Calculated properties

bare Mo(110) as against amorphous SiO2 with 4.1 × 10¹⁴ OH/cm², initial uptake of Mo(CO)6 after the inhibitor 1,3-dimethylimidazol-2-ylidene (100 Pa; a layer with a one-molecule gap in each cell wherever it stays, which leaves SiO2 with none), precursor at 10 Pa
functional: transition-state theory on rev-vdW-DF2//r2SCAN+rVV10 (no better than guessing on published processes)
remark: this method missed its lab check on sticking probabilities; first steps on ideal surfaces, not a film's selectivity; one patch of a glass that a learned potential made; the slab has a lower form; this approach missed its lab check on selectivity; uptake on Mo(110) is rough; uptake on SiO2 may be too high
log10(R_Mo(110)/R_SiO2) for uptake at 150 °C: 11.6
log10(R_Mo(110)/R_SiO2) for uptake at 250 °C: 10.3
log10(R_Mo(110)/R_SiO2) for uptake at 350 °C: 9.3